crystal & space group & system & theory & E_surf [J/m2] \\
\hline
monoclinic Ti5NbC3 & No. 12 & (010) facet & r2SCAN & 2.58 \\
orthorhombic Ti3CP & No. 63 & (130) facet & r2SCAN & 1.88 \\